Computed values

With HSE06, we obtain for lutetium titanate [C2/m] (+3% uniaxial strain along [001]) a maximum first-shell bond length around lutetium of 2.272 Å and an avg. transverse strain ε_T of -0.967 %.
With HSE06, we obtain for LiLu2RuO6 [P21/c] (-0.8% uniaxial strain along [010]) a maximum first-shell bond length around lutetium of 2.838 Å and an avg. transverse strain ε_T of 0.404 %.